We ran r²SCAN+rVV10 on a surface Si atom (bonded to 3 Si, and to Cl and W of the adsorbate; 0.6 Å below the adsorbate-free surface's top heavy atom; one of 2 alike) beside reacted WCl5 (split into Cl3W (on Si) and 2 × Cl (on Si)) on bare Si(100), with buckled dimers (p(2×2)) (coverage 0.85 per nm²) (remark: other products may be lower) and found that its d_min(Si–Si) is 2.31 Å, its longest Si–Si bond length is 2.41 Å, its surface–adsorbate Si–Cl bond length is 2.22 Å and its surface–adsorbate Si–W bond length is 2.97 Å.